{"formula": "the gas-phase abstraction TiBr4 + H → TiBr3 + HBr", "xc": "r²SCAN-D4//ωB97X-D3(BJ)", "remark": "the same calculation in ωB97M-V missed its lab check on transition metals' reaction enthalpies", "heat of reaction ΔH at 298 K [kJ mol⁻¹]": -27.7}
{"formula": "gas-phase reaction ZrCl3 → ZrCl2 + Cl", "xc": "r²SCAN+rVV10//PBE0-D3(BJ)", "remark": "not checked against measurements; a ground state's spin is unsure", "ΔH_rxn at 298 K [kJ mol⁻¹]": 514.4}
{"formula": "gas-phase reaction CH2CCHC(CH2)OH → CH2CCCCH2 + H2O", "xc": "RPBE//PBE0-D3(BJ)", "remark": "not checked against measurements", "ΔH_rxn at 298 K [kJ mol⁻¹]": 92.0}
{"formula": "gas-phase abstraction reaction of Al(C2H5)3 with OH to give Al(CH3CH)(C2H5)2 and H2O", "xc": "PBE0-D3(BJ)//ωB97X-D3(BJ)", "heat of reaction ΔH at 298 K [kJ mol⁻¹]": -105.4}
{"formula": "gas-phase reaction Al(CH3CH(CH2)CH3)2(acac) → Al(CH3CH(CH2)CH3)2 + acac", "case": "acac: acetylacetonate", "xc": "r²SCAN-D4//PBE0-D3(BJ)", "remark": "not checked against measurements", "ΔH_rxn at 298 K [kJ mol⁻¹]": 563.6}
{"formula": "gas-phase reaction SiCl3OCH(CH2N(CH3)2)(CH3) → SiCl3OC(CH2)(CH3) + HN(CH3)2", "xc": "r²SCAN+rVV10//PBE0-D3(BJ)", "remark": "not checked against measurements", "ΔH_rxn at 298 K [kJ mol⁻¹]": 81.4}
{"formula": "the gas-phase reaction Rh(hfac)3 + NH3 → Rh(NH2)(hfac)2 + Hhfac", "case": "hfac: hexafluoroacetylacetonato", "xc": "ωB97M-V//PBE0-D3(BJ)", "remark": "not checked against measurements", "heat of reaction at 298 K (ΔH, negative if exothermic) [kJ mol⁻¹]": 151.9, "reaction free energy at 298 K and 1 bar [kJ mol⁻¹]": 129, "reaction free energy at 500 K and 1 bar [kJ mol⁻¹]": 112, "reaction free energy at 700 K and 1 bar [kJ mol⁻¹]": 95}
{"formula": "gas-phase reaction P(OtBu)3 + NH3 → P(NH2)(OtBu)2 + tBuOH", "xc": "CCSD(T)//PBE0-D3(BJ)", "remark": "not checked against measurements", "heat of reaction at 298 K (ΔH, negative if exothermic) [kJ mol⁻¹]": 36.5}